Simulation summary

α-cristobalite SiO2 (101) with silanol number αOH = 4.9 nm⁻² (single silanols), C atom (bonded to 3 H and In; one of 2 alike) of intact adsorbed InMe2Cl, adsorbed at a surface density of 0.61 × 10¹⁴ per cm² / HSE06 ΔSCF on r²SCAN+rVV10 geometries (remark: not checked against measurements) / core-level C 1s binding-energy shift (relative to C bonded to 3 H and In in gaseous InMe2Cl): -0.73 eV